DFT results

Formula & Space group & System & Functional & Remark & Total spin moment per cell [μ_B] & Maximum site-projected spin moment [μ_B] \\
\hline
vanadia & P-1 & Lu substitutional on vanadium (5-fold site), 1/8 substitution & optB86b-vdW+U & doubtful: the moment doesn't fit the electron count, so bands are partly filled on this k-mesh & 1.804 & 0.820 \\